Simulation summary

With HSE06 on r2SCAN geometries, we obtain for a Zn atom (bonded to 4 O; 3.73 Å from the defect) at interstitial H (charge -1; as H on metal; nearest metals Zn at 1.7 Å, Ga at 1.7 Å, Ga at 2.8 Å, Ga at 3.0 Å and Ga at 3.4 Å) in a-Ga-Zn-O (cation ratio Ga:Zn = 2:1) (remark: such values missed their lab check; a learned potential made the glass; usually not the lowest form at this charge) a quadrupole coupling C_Q of ⁶⁷Zn of 15.8 MHz.

Calculations on the 2H polytype of WSe2 (P63/mmc) with bromine replacing 6.25% of the selenium (2.0×10²¹ dopant atoms per cm³) (layered bulk, neutral dopants in a periodic supercell, undoped r2SCAN+rVV10 lattice parameters, without SOC) with TASK on r2SCAN+rVV10 geometries (remark: the same calculation in HSE06 missed its lab check) yield a calculated change in the band gap on doping (between the host-like band edges) of -0.141 eV.

Calculations on gallium-site tin neighboring a gallium vacancy in wurtzite GaN (lowest formation energy configuration for each q) with DD-r2SCAN (remark: not checked against measurements) yield a lowest principal value of the elastic dipole (positive if it expands the crystal) (charge -2, Fermi level at the valence band top) of 9.7 eV, a middle principal value of the elastic dipole (positive if it expands the crystal) (charge -2, Fermi level at the valence band top) of 11.6 eV and a highest principal value of the elastic dipole (positive if it expands the crystal) (charge -2, Fermi level at the valence band top) of 12.9 eV.

Calculations on F-covered ZrN(100) at a coverage of 19.1 F atoms/nm², starting from the clean surface (0.84 nm² surface cell) with r2SCAN+rVV10 (remark: a rebuilt layer, which a real surface needn't reach; the slab may be too thin) yield a mean Bader charge before the modification (lifted surface Zr bonded to 6 F of the added atoms) of 1.99 e, a mean Bader charge after the modification (lifted surface Zr bonded to 6 F of the added atoms) of 2.79 e, a mean length of the intact back bonds to N before the modification (lifted surface Zr bonded to 6 F of the added atoms) of 2.295 Å and a mean length of the intact back bonds to N after the modification (lifted surface Zr bonded to 6 F of the added atoms) of 2.279 Å.

With HSE06-D3//r2SCAN+rVV10, we obtain for OH on beta-Si3N4 (10-10) having 4.5 NH2/nm² plus 4.5 NH/nm² (molecular adsorption, coverage 0.76 nm⁻²) (remark: not checked against measurements; at best metastable, as a reacted form is lower in r2SCAN+rVV10; a bond of the surface opens) an adsorption energy (negative if bound) of -0.89 eV.

Calculations on a surface In atom (bonded to 5 O, and to Cl of the adsorbate; 1.3 Å below the adsorbate-free surface's top heavy atom) beside reacted TaCl5 (split into Cl4Ta (on In and O) and Cl (on In)) on bare bixbyite In2O3(111) (coverage 0.56 per nm²) with r2SCAN+rVV10 (remark: other products may be lower) yield a shortest bond length In-O of 2.09 Å, a longest bond length In-O of 2.28 Å and a bond length In-Cl (to the adsorbate) of 2.51 Å.

Calculations on an O atom (bonded to 2 Si at 1.60 to 1.62 Å with an angle of 159°; 3.9 Å from the defect's centre; 1.9 Å into the amorphous SiO2 from the interface) at a Si dangling bond (backed by three Si, a centre of the Pb family) (charge -1; 0.6 Å into the Si from the interface) in a stack of SiO2/Si(111) (model 2) with PBEsol ΔSCF on HSE06 geometries (remark: atoms' shifts narrowly missed their lab check; one small model of the interface) yield a core-level O 1s binding-energy shift (relative to the same atom without the defect) of -0.44 eV, an initial-state part of the O 1s shift (relative to the same atom without the defect) of -0.42 eV and a final-state (screening) part of the O 1s shift (relative to the same atom without the defect) of -0.02 eV.

With HSE06 on r2SCAN geometries, we obtain for a Ga atom (bonded to 4 O at 1.82 to 1.87 Å) (the lower in coupling of 2 such) in amorphous phase of In-Ga-Zn-O with 3:2:1 cation stoichiometry (melt-quench model no. 4, without defects) (remark: such values missed their lab check; a learned potential made the glass) a quadrupole coupling C_Q of ⁷¹Ga of -11.3 MHz.